At the r2SCAN meta-GGA level, O on F's site next to Y on Ca's site in CaF2 (space group Fm-3m) (charge 0, C3v symmetry, local vibrational mode: the 2nd highest of 2, 2-fold degenerate) (remark: may lie within the host's longitudinal optical band) shows a harmonic vibrational frequency of 450 cm⁻¹ and a harmonic frequency from the reduced set of displacements used to compare functionals of 452 cm⁻¹. According to RPBE at r2SCAN's lattice, a F-for-O substitution paired with a B-for-Mg substitution in periclase (MgO) (charge +2, Cs symmetry, local vibrational mode: the 3rd highest of 4, mostly of atoms other than the defect's B and F) (remark: its lab check passed, but had no case like this) has a harmonic vibrational frequency of 844 cm⁻¹. At the DFT (PBEsol) level, the band of the Si-H stretch of SiH bonded to three Si (one mode per cell) beside the reacting site before the step SnH4(g) → SnH3* + H* (at two bonded surface atoms (bare Si and bare Si)) on otherwise H-passivated (110) surface of Si (supercell cross-section 1.3 nm²) shows a harmonic frequency of 2079 cm⁻¹. According to rev-vdW-DF2, the band of the symmetric C-H stretch of CH3 bonded to N (6 modes per cell) at the reacting site after the step B-O-H* + Hf(NMe2)4 → B-O-Hf(NMe2)3* + HNMe2 (earlier: BCl3 binds at O-H and loses Cl as HCl, then H2O replaces the grafted group's Cl with OH, releasing HCl (twice)) on α-cristobalite SiO2(101) with 4.9 single silanols per nm² (1.6 nm² cell) (remark: such values missed their lab check in r2SCAN+rVV10; the product may have lower forms) has a harmonic band position averaged over modes with intensities as weights of 2858 cm⁻¹. According to r2SCAN+rVV10, the band of the O-H stretch of hydrogen-bonded OH bonded to two Hf (the higher in wavenumber of 2 such; one mode per cell) at the reacting site before the step O-H* + O-MoO2Cl* → (O)2MoO2* + HCl (earlier: MoO2Cl2 binds at O-H and loses Cl as HCl) on hydroxylated monoclinic HfO2(-111) with terminal and bridging OH densities of 2.3 and 2.3 nm⁻² respectively (supercell cross-section 1.3 nm²) (remark: such values missed their lab check in r2SCAN+rVV10; other bonds also changed, which the equation doesn't show) has a harmonic frequency of 3670 cm⁻¹ and a harmonic frequency with H replaced by D of 2671 cm⁻¹. According to rev-vdW-DF2, the band of the twist of CH2 bonded to C and Ru (mixed with the rock of CH2 bonded to C and Ru; the lower in wavenumber of 2 such; one mode per cell) at the reacting site after the step Ru(dmbd)(CO)3 → Ru(dmbd)(CO)2* + CO (dmbd = 2,3-dimethylbutadiene) on β-Si3N4(0001) functionalized with NH2 at 6.0/nm² and NH at 6.0/nm² (supercell cross-section 1.5 nm²) (remark: such values missed their lab check in r2SCAN+rVV10; the product may have lower forms) has a harmonic frequency of 754 cm⁻¹. At the r2SCAN meta-GGA level, a Si-for-Y substitution paired with a N-for-O substitution in cubic Y2O3 (space group Ia-3) (charge +3, C1 symmetry, local vibrational mode: the 4th highest of 5) (remark: its lab check passed, but had no case like this) shows a harmonic vibrational frequency of 806 cm⁻¹, a harmonic vibrational frequency with the defect's ¹⁴N replaced by ¹⁵N of 806 cm⁻¹ and a harmonic frequency with the defect's ²⁸Si replaced by ³⁰Si of 802 cm⁻¹. According to r2SCAN+rVV10, the band of the rock of CH3 bonded to Al (the 2nd highest in wavenumber of 4 such; one mode per cell) at the reacting site before the step AlMe2* → AlMe* + Me* (earlier: AlMe3 monomer dissociates at its bond to Me) on bare amorphous-InGaZnO4 surface (supercell cross-section 1.2 nm²) (remark: such values missed their lab check in r2SCAN+rVV10; one small patch, and a learned potential made the glass) has a harmonic frequency of 680 cm⁻¹ and a harmonic frequency with H replaced by D of 563 cm⁻¹. At the rev-vdW-DF2 level, the band of the C-H stretch of CH bonded to two C and O (one mode per cell) at the reacting site after the step AlMe2(OiPr) → AlMe(OiPr)* + Me* on clean Mo(110) (supercell cross-section 1.1 nm²) (remark: such values missed their lab check in r2SCAN+rVV10; the product may have lower forms) shows a harmonic frequency of 2684 cm⁻¹. According to HSE06 at r2SCAN's lattice, N on P's site next to Si on In's site in zinc-blende InP (space group F-43m) (charge +1, C3v symmetry, local vibrational mode: the 2nd highest of 6, 2-fold degenerate) has a vibrational wavenumber in the harmonic approximation using a cell with 64 sites and a single k point of 417 cm⁻¹. At the rev-vdW-DF2 level, the band of the in-plane vibration of H bonded to three Ru (the higher in wavenumber of 2 such; 6 modes per cell) at the reacting site after the step SiH2* → SiH* + H* (earlier: SiH4 dissociates at its bond to H, then the fragment gives H to the face) on clean Ru(0001) (supercell cross-section 1.0 nm²) (remark: such values missed their lab check in r2SCAN+rVV10; one H had left the Si atom beforehand, which the equation doesn't show; the product may have lower forms) shows a harmonic band position averaged over modes with intensities as weights of 793 cm⁻¹. At the r2SCAN meta-GGA level, Al on Ga's site next to Si on Ga's site in wurtzite GaN (space group P63mc) (charge +1, Cs symmetry, local vibrational mode: the highest of 9 found about its light atoms, mainly a stretch of N-Si) (remark: further local modes may be missing; may lie within the host's longitudinal optical band) shows a harmonic vibrational frequency of 779 cm⁻¹, a harmonic frequency with the defect's ²⁸Si replaced by ³⁰Si of 776 cm⁻¹ and a harmonic wavenumber after ¹⁴N → ¹⁵N isotope substitution at an N site 1.78 Å from the defect Si atom of 765 cm⁻¹.